Calculated properties

OFR2 predicts that Fe$_2$Si (diiron silicide) (space group P$\bar{3}$m1, no. 164) (uniaxial strain ε = +0.8% along [0001]) has a total magnetic moment per atom of 0.7 μB per atom. GGA-PBEsol gives the Ta-Mn-Ni-Rh compound TaMnNi$_5$Rh (space group Pmmm, no. 47) (uniaxial strain ε = +0.8% along [010]) a total magnetic moment per atom of 0.5 μB per atom. HSE gives hafnium cobalt selenide (Hf$_4$CoSe$_8$) (space group C2/m, no. 12) a total magnetic moment per atom of 0.2 μB per atom. HSE12 predicts that the Ru-Co-Ag compound Ru$_2$Co$_3$Ag$_3$ (space group Pmm2, no. 25) has a total magnetic moment per atom of 1.3 μB per atom. GGA-PBEsol gives As$_2$La$_2$MnS$_2$Zn (space group P$\bar{4}$m2, no. 115) (ε$_{biax}$ = +1% in the (100) plane, all other strains zero) a total magnetic moment per atom of 0.0 μB per atom. MVS predicts that the Mn-Pd-Al compound Mn$_4$PdAl$_5$ (space group P4/mmm, no. 123) has a total magnetic moment per atom of 1.2 μB per atom. LDA predicts that the Fe-Ni compound Fe$_2$Ni (space group P$\bar{3}$m1, no. 164) (ε$_{biax}$ = -3% in the (11$\bar{2}$0) plane, all other strains zero) has a total magnetic moment per atom of 1.4 μB per atom. r²SCAN gives the Ti-W-Mo-Co compound TiW$_2$Mo$_3$Co$_7$ (space group R3m, no. 160) a total magnetic moment per atom of 0.8 μB per atom. MN15-L gives the Nb-Fe-Ir compound Nb$_2$FeIr (space group P4/mmm, no. 123) (remark: doubtful) a total magnetic moment per atom of 0.5 μB per atom. WC predicts that lithium iridium oxide (Li$_5$IrO$_4$) (space group C2/m, no. 12) has a total magnetic moment per atom of 0.2 μB per atom. LDA gives Mn2GeCl6 (space group C2/m) (spins parallel) a total magnetic moment per atom of 1.1 μB per atom. r²SCAN predicts that the Nb-W-Co-Cu compound Nb$_4$W$_2$CoCu (space group R$\bar{3}$m, no. 166) has a total magnetic moment per atom of 0.2 μB per atom.